DFT results

When a neutral W vacancy in W2MoCrN4 (space group P-6m2) (32-atom cell) is calculated with MGGAC, the DOS within ~0.4 eV of EF is 0.530 states/eV per atom.
When a Ta-on-Sc substitution (Ta(Sc)) in MgLaSc2Pd4 (space group R-3m) (1/8 substitution) is calculated with r2SCAN+SOC, the DOS within ~0.4 eV of EF is 0.620 states/eV per atom.
We ran WC on a Fe-on-Co substitution (Fe(Co)) in Co2CuSi2 (space group P4/mbm) (1/12 substitution) and found that its DOS within ~0.4 eV of EF is 0.353 states/eV per atom.
When a neutral Y vacancy (V(Y)) (site 2 of 2) in Y2TeSe (space group R3m) (28-atom simulation cell) is calculated with DFT (PBEsol), the DOS within ~0.4 eV of EF is 0.353 states/eV per atom.
When a Mn-on-Ti substitution (Mn(Ti)) in TiNbGe (space group P4/nmm) (1/8 substitution) is calculated with HSE12, the DOS within ~0.4 eV of EF is 0.421 states/eV per atom.
We ran r2SCAN meta-GGA on TiCuAl (space group Amm2) and found that its DOS within ~0.4 eV of EF is 0.513 states/eV per atom, its spin polarization around the Fermi energy is -3.21 % and its largest atomic spin magnetic moment is 1.198 μB.
We ran r2SCAN-L on a Pd-on-Rh substitution (Pd(Rh)) (site 4 of 4) in W2Rh9Zn (space group P4/mmm) (11.1% Pd doping) and found that its DOS within ~0.4 eV of EF is 0.775 states/eV per atom.
When a Zn-on-Pt substitution (Zn(Pt)) in PtNiAl2 (space group I-4m2) (1/9 substitution) is calculated with DFT (PBEsol), the DOS within ~0.4 eV of EF is 0.234 states/eV per atom.
When Co6Hf2ZrSi6 (space group C2/m) is calculated with r2SCAN+SOC, the DOS within ~0.4 eV of EF is 0.483 states/eV per atom.
When a neutral Ca antisite on the Si site (Ca(Si)) (4-fold site) in Ca2Pt4CuSi3 (space group P-4m2) (30-atom simulation cell) is calculated with r2SCAN meta-GGA, the DOS within ~0.4 eV of EF is 0.420 states/eV per atom.
When an Ir-on-Co substitution (Ir(Co)) (site 2 of 2) in Co4NiSi10 (space group I4/mmm) (12.5% Ir doping) is calculated with HSE06 hybrid DFT, the DOS within ~0.4 eV of EF is 0.206 states/eV per atom.
We ran MVS on a neutral Zr vacancy (V(Zr)) (site 1 of 2) in Zr3MoRu2Si3 (space group Cm) (27-atom simulation cell) and found that its DOS within ~0.4 eV of EF is 0.531 states/eV per atom.
When a neutral Ru antisite on the Lu site (Ru(Lu)) in Lu4Ru7Ge6 (space group Im-3m) (34-atom simulation cell) is calculated with MGGAC, the DOS within ~0.4 eV of EF is 0.635 states/eV per atom.
We ran HSE06 hybrid DFT on a neutral Ni vacancy in Zr3PtNi2Zn3 (space group P31m) (27-atom cell) and found that its DOS within ~0.4 eV of EF is 0.538 states/eV per atom.
We ran DFT (PBEsol) on CaNi3PdGa6 (space group Amm2) and found that its DOS within ~0.4 eV of EF is 0.392 states/eV per atom, its maximum phonon frequency at Γ (simulation cell) is 239.7 1/cm and its formation energy referenced to the P-6m2 phases of CaPd4Ga6 and CaNi4Ga6 is -1.739 meV/atom.
When a Cu-on-Ru substitution (Cu(Ru)) in YRu2Ga2C (space group P4/mmm) (1/8 substitution) is calculated with r2SCAN meta-GGA, the DOS within ~0.4 eV of EF is 0.432 states/eV per atom.